First-principles data

With PET-OMat-S (machine-learned potential), we obtain for Sc3YN (#221) a shear modulus (Hill average) of 23.49 GPa, a Young's modulus (Hill average) of 63.42 GPa, an elastic constant C11 of 85.86 GPa, an elastic constant C12 of 62.54 GPa, an elastic constant C44 of 37.43 GPa and a Poisson's ratio (Hill average) of 0.350.
Calculations on Ba2TiTe4 (#139) with MACE-MPA-0 (machine-learned potential) yield a shear modulus (Hill average) of 15.50 GPa, a Young's modulus (Hill average) of 40.69 GPa, an elastic constant C11 of 60.14 GPa, an elastic constant C12 of 18.59 GPa, an elastic constant C13 of 24.83 GPa and an elastic constant C33 of 71.47 GPa.